DFT (PBEsol) gives P substituting for O in MgH6Cu3O6Cl2 (P-3m1) (1 in 18) (remark: doubtful) a calculated maximum gap around the Fermi energy of 0.280 eV.
r2SCAN meta-GGA gives In at the Pb position (InPb) in Rb2PbO3 (Pnma) (1 of 4 replaced) a calculated maximum gap around the Fermi energy of 1.364 eV and a calculated E_gap (HOMO-LUMO) of 0.123 eV.
HSE06 hybrid DFT gives a neutral Rb interstitial in Rb3CoH6 (Fm-3m) (40-atom cell) a calculated maximum gap around the Fermi energy of 3.742 eV and a calculated E_gap (HOMO-LUMO) of 0.000 eV.
r2SCAN+D3(BJ)-ATM gives a neutral vacancy on the Cs sublattice (VCs) in CsMg2Zn2As3 (P-4m2) (supercell size: 32 atoms) a calculated maximum gap around the Fermi energy of 1.397 eV and a calculated E_gap (HOMO-LUMO) of 0.000 eV.